First-principles data

r2SCAN meta-GGA predicts that 2H-AgNiO2 in P63/mmc has a calculated band gap of 0.00 eV.
HSE06 hybrid DFT gives a substitutionally disordered alloy of BN0.923As0.077 in F-43m a calculated band gap of 3.86 eV.